With HSE06 (partly with r²SCAN force constants) + T-matrix, we obtain for Cu(i) in sapphire (alumina) (charge state +2, 1 unpaired electron) (remark: not checked against measurements; the defect's scattering is probably a little low; a charged defect's resonance can depend on the cell's size; leaves out scattering by the defect's spin or reorientation) a lowest frequency of resonant phonon scattering, identified from phase shifts, sharp or broad of 4.9 THz.
Calculations on interstitial Co in 3C-SiC (F-43m) (charge -1) with PBEsol (partly with r²SCAN force constants) + T-matrix (remark: not checked against measurements; the defect's scattering is probably a little low; a charged defect's resonance can depend on the cell's size) yield a lowest frequency of resonant phonon scattering, identified from phase shifts, sharp or broad of 5.7 THz.
Calculations on Ru(Si) in diamond cubic silicon (Fd-3m) (charge state q = 0) with PBEsol (partly with r²SCAN force constants) + T-matrix (remark: not checked against measurements; from a small supercell, whose images affect the defect strongly) yield a lowest frequency of resonant phonon scattering, identified from phase shifts, sharp or broad of 2.5 THz.
Calculations on Nb(Ge) in zinc-blende GeSi (F-43m) (ordered structure, charge state -1, 2 unpaired electrons) with HSE06 (partly with r²SCAN force constants) + T-matrix (remark: not checked against measurements; leaves out scattering by the defect's spin or reorientation; from a small supercell, whose images affect the defect strongly; the real, disordered material conducts heat much less well) yield a lowest frequency of resonant phonon scattering, identified from phase shifts, sharp or broad of 2.4 THz.